{"formula": "K₂O₃SU", "sg": "Immm", "xc": "r2SCAN shifted to the HSE06 gap", "n_∞": 1.93, "electronic contribution to the dielectric constant": 3.71, "n(589 nm)": 2.02, "double refraction at long wavelengths": 0.171, "Δn at 589 nm": 0.290, "Abbe no.": 10}
{"formula": "lithium orthotellurate", "sg": "R3̄", "xc": "r2SCAN shifted to the HSE06 gap", "n_∞": 1.69, "electronic contribution to the dielectric constant": 2.87, "n(589 nm)": 1.72, "double refraction at long wavelengths": 0.004, "Δn at 589 nm": 0.005, "Abbe no.": 49}
{"formula": "Ca₃H₁₀Rb₄", "sg": "I4/mmm", "xc": "r2SCAN shifted to the HSE06 gap", "n_∞": 1.66, "electronic contribution to the dielectric constant": 2.77, "n(589 nm)": 1.71, "double refraction at long wavelengths": 0.002, "Δn at 589 nm": 0.003, "Abbe no.": 21}
{"formula": "Ba2InO3I", "sg": "P4/nmm", "xc": "r2SCAN shifted to the HSE06 gap + spin-orbit coupling", "n_∞": 2.04, "electronic contribution to the dielectric constant": 4.15, "n(589 nm)": 2.11, "double refraction at long wavelengths": 0.030, "Δn at 589 nm": 0.047, "direct absorption edge (α = 1 μm⁻¹) [eV]": 2.96}
{"formula": "Cs₂FH₅Si", "sg": "I4mm", "xc": "r2SCAN shifted to the HSE06 gap", "n_∞": 1.66, "electronic contribution to the dielectric constant": 2.76, "n(589 nm)": 1.69, "double refraction at long wavelengths": 0.029, "Δn at 589 nm": 0.035, "Abbe no.": 33}
{"formula": "H₁₂Ra₃Rh₂", "sg": "P3̄m1", "xc": "r2SCAN shifted to the HSE06 gap", "n_∞": 2.00, "electronic contribution to the dielectric constant": 3.99, "n(589 nm)": 2.06, "double refraction at long wavelengths": 0.007, "Δn at 589 nm": 0.006, "Abbe no.": 23}
{"formula": "C₁₈H₁₈N₂O₆", "sg": "P1̄", "xc": "r2SCAN+rVV10 shifted to the HSE06 gap", "n_∞": 1.72, "electronic contribution to the dielectric constant": 2.96, "n(589 nm)": 1.76, "double refraction at long wavelengths": 0.325, "Δn at 589 nm": 0.358, "Abbe no.": 27}
{"formula": "K2CuAuCl6", "sg": "I4/mmm", "xc": "r2SCAN+rVV10 shifted to the HSE06 gap", "n_∞": 3.93, "electronic contribution to the dielectric constant": 15.4, "double refraction at long wavelengths": 2.531, "Δn at 589 nm": 1.590, "direct absorption edge (α = 1 μm⁻¹) [eV]": 0.61, "computed E_onset − E_g [eV]": 0.11}
{"formula": "AcNaSe₂", "sg": "I4₁/amd", "xc": "r2SCAN+rVV10 shifted to the HSE06 gap", "n_∞": 2.28, "electronic contribution to the dielectric constant": 5.19, "n(589 nm)": 2.41, "double refraction at long wavelengths": 0.009, "Δn at 589 nm": 0.013, "Abbe no.": 12}
{"formula": "BaMnP2S8", "sg": "P-3", "xc": "r2SCAN shifted to the HSE06 gap", "n_∞": 3.29, "electronic contribution to the dielectric constant": 10.9, "n(589 nm)": 2.86, "double refraction at long wavelengths": 0.054, "Δn at 589 nm": 0.053, "direct absorption edge (α = 1 μm⁻¹) [eV]": 0.91}
{"formula": "FeLi₂O₇P₂", "sg": "P2₁", "xc": "r2SCAN+U shifted to the HSE06 gap", "n_∞": 1.61, "electronic contribution to the dielectric constant": 2.58, "n(589 nm)": 1.62, "double refraction at long wavelengths": 0.013, "Δn at 589 nm": 0.014, "Abbe no.": 65}
{"formula": "AlBi₂O₆Sc", "sg": "P2₁/c", "xc": "r2SCAN shifted to the HSE06 gap + spin-orbit coupling", "n_∞": 2.50, "electronic contribution to the dielectric constant": 6.26, "n(589 nm)": 2.65, "double refraction at long wavelengths": 0.057, "Δn at 589 nm": 0.068, "Abbe no.": 13}
{"formula": "C₁₇H₁₈O₂", "sg": "P2₁", "xc": "r2SCAN+rVV10 shifted to the HSE06 gap", "n_∞": 1.68, "electronic contribution to the dielectric constant": 2.83, "n(589 nm)": 1.71, "double refraction at long wavelengths": 0.151, "Δn at 589 nm": 0.169, "Abbe no.": 33}
{"formula": "tetragonal BiLaOS₂", "xc": "r2SCAN+rVV10 shifted to the HSE06 gap", "n_∞": 3.35, "electronic contribution to the dielectric constant": 11.2, "n(589 nm)": 4.09, "double refraction at long wavelengths": 0.875, "Δn at 589 nm": 1.322, "direct absorption edge (α = 1 μm⁻¹) [eV]": 1.24}
{"formula": "KZn2AsH2", "sg": "P21/m", "xc": "r2SCAN shifted to the HSE06 gap", "n_∞": 2.25, "electronic contribution to the dielectric constant": 5.05, "n(589 nm)": 2.39, "double refraction at long wavelengths": 0.146, "Δn at 589 nm": 0.180, "Abbe no.": 12}
{"formula": "Cl₅CuKTl₂", "sg": "Ibam", "xc": "r2SCAN+rVV10 shifted to the HSE06 gap", "n_∞": 2.38, "electronic contribution to the dielectric constant": 5.68, "n(589 nm)": 1.71, "double refraction at long wavelengths": 0.336, "Δn at 589 nm": 0.839, "direct absorption edge (α = 1 μm⁻¹) [eV]": 1.10}